| Formula | Space group | Case | Functional | Remark | Result | measured |
|---|---|---|---|---|---|---|
| InSb2Se | P-1 | (100) surface, 8.0-Å-thick slab | PBEsol | - | ionization potential 4.94 eV | - |
| MoTa2 | P4/mmm | - | r2SCAN | - | lattice constant a 3.235 Å; lattice constant c 9.805 Å; density 14.82 g/cm³; mean distance to the nearest neighbour 2.787 Å; mean distance from Mo to its 8 nearest neighbours 2.783 Å | - |
| Zr2AuC | P63/mmc | Si substituting for C, 1 in 8 | r2SCAN+rVV10 | - | density of states within about 0.4 eV of the Fermi level 0.637 states/eV per atom | - |
| As2BiSeY4 | P2/m | neutral native Bi interstitial, 32-atom supercell | r2SCAN+SOC | - | density of states within about 0.4 eV of the Fermi level 0.262 states/eV per atom | - |
| BaSiSr | Pnma | (100) surface, 8.4-Å-thick slab | SG4 | - | ionization potential 1.83 eV | - |
| GeP4SiZn2 | I-4 | neutral P-on-Zn antisite (site 1 of 2), 40-atom supercell | r2SCAN | - | mean outward shift of the defect site's first shell of neighbours 0.015 Å; largest shift of a host atom 0.131 Å | - |
| Hf3O8Sn | P2 | - | MACE-MPA-0 (machine-learned potential) | - | volume 12.4 Å³/atom | - |
| BaPd2InGe | P4/nmm | (100) surface, 6.7 Å film | r2SCAN+D3(BJ)-ATM | - | surface energy 0.90 J/m2 | - |
| Ge2LaMnPd | I-4m2 | (100) surface, 4.2-Å-thick slab | LDA+SOC | - | magnetic moment 0.58 μB/atom | - |
| Cl6CsKNaU | F-43m | - | HISS | - | magnetic moment 0.30 μB/atom | - |
| Ag3Pt | C2/m | - | PBEsol | - | formation energy 0.00 eV/atom | - |
| NiCu4 | I4/m | (110) surface, 4.0 Å film | HSE06 | - | calculated band gap 0.00 eV | bulk Cu0.8Ni0.2 (alloy): band gap = 0 eV (metallic, no gap) |
| TiZn6Zr5 | Cmmm | neutral Ti-on-Zn antisite (next to 1 Ti, 6 Zn and 7 Zr), vs. pure elements, 36 atoms/cell | LDA | doubtful: it includes the strain energy of another functional's geometry | formation energy 0.90 eV | - |
| AlFe4W | F-43m | Sn-for-Al substitution, 1 of 4 replaced | r2SCAN | - | density of states within about 0.4 eV of the Fermi level 0.600 states/eV per atom; spin polarisation near the Fermi level 17.66 %; largest spin moment on one atom 2.452 μB | - |
| Y6GaBi2 | P31m | Lu substituting for Y (11-fold site), 1 in 18 | r2SCAN+SOC | - | density of states within about 0.4 eV of the Fermi level 1.231 states/eV per atom | - |
| Au4Cu3 | I4/mmm | (100) surface, 5.8 Å film | EAM (force field) | - | surface energy 1.45 J/m2 | - |
| Nb3Ni12Ta | Immm | - | PBEsol | - | formation energy -0.34 eV/atom | - |
| Ni3Sr2 | P-3m1 | (10-10) surface, 3.5-Å-thick slab | WC | - | surface energy 1.57 J/m2 | - |
| Ba3BiO9Rh2 | P-3m1 | neutral native Bi interstitial, 30-atom supercell | r2SCAN+rVV10 | doubtful: the moment doesn't fit the electron count, so bands are partly filled on this k-mesh | net spin moment of the cell 2.869 μB; largest spin moment on one atom 0.763 μB | - |
| Ge2LaPt2Sc | P-3m1 | - | r2SCAN | - | lattice constant a 4.384 Å; lattice constant c 7.171 Å; density 10.01 g/cm³; mean distance to the nearest neighbour 2.717 Å; shortest distance between two atoms 2.533 Å | - |
| CoIn2Zr6 | P-62m | - | rev-vdW-DF2 | doubtful: it includes the strain energy of another functional's geometry | formation energy -0.28 eV/atom | - |
| scheelite-type zirconium germanate | - | Li-for-Zr substitution, 1 of 8 replaced | r2SCAN | - | substitution energy 12.87 eV | - |
| CuSb3Ti5 | P63/mcm | Pb-for-Sb substitution, 1 of 12 replaced | HSE06 | - | substitution energy 1.35 eV | - |
| AtCoO6Pb | P312 | - | HSE06 | doubtful | calculated widest gap near the Fermi level 1.232 eV | - |